Simulation summary

compound & symmetry & system & functional & computed bandgap [eV] \\
\hline
C$_{2}$F$_{6}$Se & P2$_{1}$/m, monoclinic & - & evGW0@r2SCAN & 6.7 \\
Ba$_{3}$As$_{2}$O$_{8}$ & R$\bar{3}$m, rhombohedral & same cell size and shape as Ba$_{3}$Nb$_{2}$O$_{8}$ & HSE12s & 6.1 \\
ZrNi$_{2}$Ge & P6$_{3}$/mmc, hexagonal & under biaxial strain of +2.4% in the (0001) plane & r²SCAN & 0.0 \\
LaFeCo & Imma, orthorhombic & same cell size and shape as ScFeCo & r²SCAN & 0.0 \\